- CrSi (P213), (001) surface, 6.9 Å film: PET-OMat-S (machine-learned potential) surface formation energy 2.16 J m-2